Simulation summary

[HISS] Zn2Al7 (P-31m), (10-10) surface, 8.5 Å film: electronic density of states near the Fermi level (within about 0.2 eV) = 0.265 states/eV per atom
[PBEsol] NbZnGa (P4/nmm, tetragonal), (001) slab, d_slab = 13.6 Å: electronic density of states near the Fermi level (within about 0.2 eV) = 0.516 states/eV per atom
[rMS-RPBEl] HfIn2 (Cmmm, orthorhombic), (010) slab, d_slab = 20.2 Å: electronic density of states near the Fermi level (within about 0.2 eV) = 0.379 states/eV per atom
[WC] LiPdH (P4/mmm), (110) surface, 15.6 Å film: electronic density of states near the Fermi level (within about 0.2 eV) = 0.153 states/eV per atom
[MVS] Sc2HfGe2 (P4/mbm, tetragonal), (100) slab, d_slab = 14.2 Å: electronic density of states near the Fermi level (within about 0.2 eV) = 0.908 states/eV per atom
[HSE12s] YZnRhGe2 (I-4m2, tetragonal), (100) slab, d_slab = 8.0 Å: electronic density of states near the Fermi level (within about 0.2 eV) = 0.335 states/eV per atom
[PBEsol] In3Se4 (C2/m): electronic density of states near the Fermi level (within about 0.2 eV) = 0.213 states/eV per atom, G_H = 18.30 GPa, polycrystalline Young's modulus (Hill) = 48.11 GPa, VRH Poisson's ratio = 0.315, polycrystalline longitudinal sound velocity = 3.334 km/s, polycrystalline shear wave velocity = 1.733 km/s
[r2SCAN] CrNi2 (I4/mmm, tetragonal), (001) slab, d_slab = 5.3 Å: electronic density of states near the Fermi level (within about 0.2 eV) = 1.290 states/eV per atom